formula, space group, functional, result
Ta14NbIr, "Cmmm, no. 65", r2SCAN meta-GGA, hyperbolic bandwidth 0.00 eV; interband ε2 averaged over 800–2500 nm 34
BaAu2Al4, "Pnma, no. 62", r2SCAN meta-GGA, volume per atom 21 Å3/atom